First-principles data

1. isolated neutral Kr–Mo atom pair, classical trajectories on the repulsive branch of the lowest potential curve found, at the stated c.m. energy: scalar-relativistic Hartree-Fock (remark: not checked against measurements) elastic momentum-transfer cross section Q_m at 100 eV 5.06 Å², elastic momentum-transfer cross section Q_m at 300 eV 3.09 Å², elastic momentum-transfer cross section Q_m at 1000 eV 1.62 Å², elastic momentum-transfer cross section Q_m at 3000 eV 0.843 Å²
2. freestanding (111)-oriented cubic Fm-3m ZrO₂ thin film with a thickness of 3 cation layers, clean surface, symmetry-constrained: LDA on r2SCAN+rVV10 geometries (remark: not checked against measurements; keeps its phase only while its symmetry is held) surface energy per unit area (mean of both faces) 1.28 J/m², energy measured from that of the bulk P21/c monoclinic structure 688.8 meV per cation, size of the vacuum-level shift from one face to the other 0.00 eV
3. SiCl₄ adsorbed on hydroxylated wurtzite ZnO(101̄0), with 3.0 terminal OH, 3.0 bridging OH and 3.0 H₂O per nm², coverage 0.75 × 10¹⁴ cm⁻², molecular state: RPA+rSE@PBEsol//r2SCAN+rVV10 (remark: not checked against measurements; probably bound too strongly, as single excitations are large; partly dissociated, with a bond stretched by over 18%; at best metastable, as a reacted form is lower in r2SCAN+rVV10; a bond of the surface opens) adsorption energy, defined as E(adsorbate/surface) − E(surface) − E(free adsorbate) -0.76 eV
4. low-density non-crystalline InGaZnO₄ (mass density 5.53 g/cm³), Ga atom (with a share of the trapped electrons; neighbours O at 1.88, 1.91 and 1.93 Å; nearest metal In at 2.62 Å; 3.0 Å from the defect) at interstitial H (charge -1; as a hydroxyl; nearest metals Ga at 2.6 Å, Ga at 2.7 Å, Zn at 2.8 Å, In at 2.9 Å and In at 3.0 Å): DFT-r2SCAN (remark: not checked against measurements; a learned potential made the glass; metals trap two of the electrons, and in HSE06 such forms are almost never as stable as charge +1; includes a lasting rearrangement of the glass; without the cell's charged background, about 0.2 eV higher per unit of positive charge; with the core hole its sign may differ) ΔE_B(Ga 1s, initial state) with respect to the pristine-film Ga average 0.14 eV, initial-state gallium 1s core-electron binding energy minus that of the same atom without the defect 0.49 eV
5. SiHBr(ads) → SiH(ads) + Br(ads) on hexagonal MoSi₂(101̄1) (Si termination): harmonic transition-state theory on optB88-vdW//rev-vdW-DF2 (remark: the same calculation in rev-vdW-DF2 missed its lab check on barriers; the surface itself rearranges) log10 of the site-normalized backward rate constant in s⁻¹ at unit coverages, 300 °C 5.5
6. aqueous conversion of [TiO(NO3)(OH)(H2O)3] (distorted octahedral, singlet, ligand bound by 1 O) to [TiO(NO3)(OH)(H2O)2] (octahedral, singlet, ligand bound by 2 O), balanced by liquid water; ligand, in any protonation state: nitrate: PBE0-D3(BJ)/SMD//B3LYP-D4 with no outer waters (remark: not checked against measurements) standard Gibbs free energy change at 25 °C -4.0 kJ mol⁻¹
7. reaction Ni(CH3CH(CH2)NCHCHNCH(CH3)CH3)(iPr-dad)* → Ni(iPr-dad)* + CH3CH(CH2)NCHCHNCH(CH3)CH3* on Ni-terminated δ-Ni2Si(100) (axes b < a < c), iPr-dad: 1,4-diisopropyl-1,4-diazabutadiene: harmonic transition-state theory on optB88-vdW//rev-vdW-DF2 (remark: the same calculation in rev-vdW-DF2 missed its lab check on barriers; the barrier may be too low, as DFT didn't follow the whole path) lg(k_fwd/s⁻¹) at 200 °C 10.3, lg(k_fwd/s⁻¹) at 300 °C 10.9, lg(k_fwd/s⁻¹) at 400 °C 11.4, log10 of the site-normalized backward rate constant in s⁻¹ at unit coverages, 300 °C 5.3
8. OH-terminated amorphous SiO₂ (4.1 OH nm⁻²), tricarbonyl(2,3-dimethylbutadiene)ruthenium adsorbed on a full inhibitor layer of (dimethylamino)trimethylsilane (bound by SiMe3(NMe2) + H* → SiC3H9* + C2H7N; 2.8 per nm²), surface cell area 1.45 nm², p = 10 Pa: transition-state theory on optB88-vdW//r2SCAN+rVV10 (remark: not checked against measurements; one patch of a glass that a learned potential made; the slab has a lower form; with estimated vibrations) log10 of the equilibrium site occupancy (fraction of sites) by the intact molecule at 250 °C, neglecting reactions -7.9
9. the reaction Ir(CH2CHCH2)3(g) + Al(CH3)3(g) → IrAl(s) + 6 C2H4(g): CCSD(T) with measured sublimation enthalpies and rev-vdW-DF2's formation energy of the solid reaction enthalpy ΔH at T = 298 K -0.42 eV
10. O vacancy in the vicinity of the a-InGaZnO₄/a-HfO₂ interface, 2.4 Å into the a-InGaZnO₄ from interface 1: DFT-r2SCAN (remark: one site in one model; one charge is only metastable; the glass itself may hold the carrier; includes a wider rearrangement of the stack; the same calculation in HSE06 missed its lab check) defect level (+1/0) above E_V of a-InGaZnO₄ 1.53 eV
11. amorphous In-Zn-O with In:Zn = 1:2, O atom (neighbours Zn at 1.97 Å (which has 4 O), Zn at 2.02 Å (4 O), In at 2.17 Å (4 O), In at 2.34 Å (6 O); 2.89 Å from the defect) at an O vacancy (charge +1; the missing O was bonded to 2 In and 2 Zn; nearest metals In at 2.0 Å, Zn at 2.3 Å, Zn at 2.5 Å, In at 2.7 Å and Zn at 3.2 Å): DFT-r2SCAN (remark: not checked against measurements; a learned potential made the glass; it may ionize in a larger cell; this form is never the stable one in HSE06) oxygen-17 isotropic hyperfine coupling (HFC) -63.4 MHz, principal value of A(¹⁷O) with the smallest magnitude -52.0 MHz, intermediate-magnitude principal component of the oxygen-17 hyperfine interaction -52.2 MHz, largest-magnitude principal value of the ¹⁷O hyperfine tensor -86.0 MHz
12. polar Pca2_1 HfO₂(001) slab between the (110) faces of two tungsten electrodes shorted together, film thickness 6 cation planes, BCC W electrodes strained to the film, sharp interfaces, single domain, cubic fluorite reference for P: r2SCAN+rVV10 (remark: the same calculation in HSE06 missed its lab check; the film is so thin that its interfaces distort its middle) electron barrier height for polarization directed away from the interface 1.91 eV, n-type Schottky barrier with polarisation pointing towards the interface 2.17 eV, hole injection barrier at the electrode from which the polarization points away 3.11 eV, hole SBH at the interface on the head side of the polarization vector 2.85 eV
13. Si-I, nearest-neighbor Fᵢ–C(Si) pair, charge 0, spin 1/2, about Cs symmetry, nucleus: Si with 1 F at 1.75 Å and 3 Si at 2.33 Å, 3.54 Å from the atom with the most spin: DD-PBE0 on HSE06 geometries (remark: this charge is never the stable one; probably depends on the cell's size; the isotropic part lacks core polarization) ²⁹Si isotropic hyperfine coupling constant -21.4 MHz, anisotropic ²⁹Si hyperfine constant b (A∥ = a + 2b) -1.09 MHz
14. gas-phase reaction Hf(nPr)Cl3 → HfHCl3 + propene: transition-state theory on ωB97M-V//PBE0-D3(BJ) (remark: not checked against measurements; the saddle lies below the separated products) log10 of the high-pressure-limit rate constant in s⁻¹ at 200 °C 0.0, log10 of the high-pressure-limit rate constant in s⁻¹ at 300 °C 2.3, log10 of the high-pressure-limit rate constant in s⁻¹ at 400 °C 3.9
15. silicon dangling bond with two Si neighbors and one O neighbor, near the interface of a Hf₀.₅Zr₀.₅O₂/SiO₂ bilayer on Si(001), 0.5 Å above the lower Si(001)/SiO₂ interface, in the Si, interface 4: TASK (remark: one site in one model; the same calculation in HSE06 failed its lab check) 0/-1 CTL with respect to the VBM of Si 0.82 eV
16. H2 adsorbed on Mo(110) precovered with 8.0 O per nm², 1.12 nm² cell: r2SCAN+rVV10//rev-vdW-DF2 (remark: the same calculation in rev-vdW-DF2 missed its lab check on clean surfaces) energy of adsorption (negative = exothermic) -0.08 eV